According to rev-vdW-DF2//r²SCAN+rVV10, SiCl4 adsorbed on an α-cristobalite SiO2(101) slab carrying 4.9 Si-CH3 per nm² (molecularly adsorbed at 0.61 per nm²) (remark: not checked against measurements) has an energy of adsorption, negative when adsorption is favorable of -0.25 eV.